Computed values

Calculations on one Ar atom in non-crystalline La2Si2O7 with transition-state theory on PBE0-D3(BJ) on r²SCAN+rVV10 geometries (remark: not checked against measurements; a learned potential made the glass; uncertain by an order of magnitude or more; a real film may be far more permeable; in some cells one of the path's saddles is unconfirmed, so the barrier may be too low, or what the saddle joins is unconfirmed, or the top is approximate, as no saddle converged) yield a log10 P (P in mol m⁻¹ s⁻¹ Pa⁻¹, dilute gas, 25 °C, median of 5 cells) of -63.3, a log10 P (P in mol m⁻¹ s⁻¹ Pa⁻¹, dilute gas, 200 °C, median of 5 cells) of -45.3, a log10 P (P in mol m⁻¹ s⁻¹ Pa⁻¹, dilute gas, 400 °C, median of 5 cells) of -36.1 and a log10 P (P in mol m⁻¹ s⁻¹ Pa⁻¹, dilute gas, 900 °C, median of 5 cells) of -26.8.
With transition-state theory on r²SCAN+rVV10, we obtain for one H2O molecule in non-crystalline As2Se3 (at one supercell's bottleneck, with a closest H–Se contact of 2.28 Å and its centre 2.18 Å from the nearest atom of the empty host) (remark: not checked against measurements; a learned potential made the glass; uncertain by an order of magnitude or more; a real film may be far more permeable) a decimal logarithm of the permeability P (mol m⁻¹ s⁻¹ Pa⁻¹) of that simulation cell in the dilute-gas limit at 200 °C of -15.3 and a decimal logarithm of the permeability P (mol m⁻¹ s⁻¹ Pa⁻¹) of that simulation cell in the dilute-gas limit at 400 °C of -15.2.
With transition-state theory on r²SCAN+rVV10, we obtain for one triplet O2 molecule in x = 1.5 composition of a-SiOₓ modeled by Si44O66 (remark: not checked against measurements; the glass is a bond-switching model; the search can miss sites where the gas takes an electron or reacts; uncertain by an order of magnitude or more; a real film may be far more permeable) a log10 P (P in mol m⁻¹ s⁻¹ Pa⁻¹, dilute gas, 25 °C, median of 5 cells) of -26.0, a log10 P (P in mol m⁻¹ s⁻¹ Pa⁻¹, dilute gas, 200 °C, median of 5 cells) of -22.0, a log10 P (P in mol m⁻¹ s⁻¹ Pa⁻¹, dilute gas, 400 °C, median of 5 cells) of -19.9 and a log10 P (P in mol m⁻¹ s⁻¹ Pa⁻¹, dilute gas, 900 °C, median of 5 cells) of -17.7.
Calculations on one Ar atom in non-crystalline HfAl2O5 (at one cell's bottleneck, in a ring of 4 Al, 1 Hf and 5 O atoms, centred 1.89 Å from the nearest atom of the undisturbed glass, closest contact Ar to Al 2.35 Å) with transition-state theory on r²SCAN+rVV10 (remark: not checked against measurements; a learned potential made the glass; bonds of the glass change; one of the path's saddles is unconfirmed, so the barrier may be too low; uncertain by an order of magnitude or more; a real film may be far more permeable) yield a decimal logarithm of the permeability P (mol m⁻¹ s⁻¹ Pa⁻¹) of that simulation cell in the dilute-gas limit at 25 °C of -97.9, a decimal logarithm of the permeability P (mol m⁻¹ s⁻¹ Pa⁻¹) of that simulation cell in the dilute-gas limit at 200 °C of -67.1 and a decimal logarithm of the permeability P (mol m⁻¹ s⁻¹ Pa⁻¹) of that simulation cell in the dilute-gas limit at 400 °C of -51.4.
With transition-state theory on rev-vdW-DF2 on r²SCAN+rVV10 geometries, we obtain for one Cl2 molecule in non-crystalline TiSi2O6 (remark: not checked against measurements; a learned potential made the glass; for the intact gas, which may also react with the glass; uncertain by an order of magnitude or more; a real film may be far more permeable; in some cells counted from a lower form of the glass, or a lower path may be missing) a log10 P (P in mol m⁻¹ s⁻¹ Pa⁻¹, dilute gas, 200 °C, median of 5 cells) of -37.2, a log10 P (P in mol m⁻¹ s⁻¹ Pa⁻¹, dilute gas, 400 °C, median of 5 cells) of -31.0 and a log10 P (P in mol m⁻¹ s⁻¹ Pa⁻¹, dilute gas, 900 °C, median of 5 cells) of -24.5.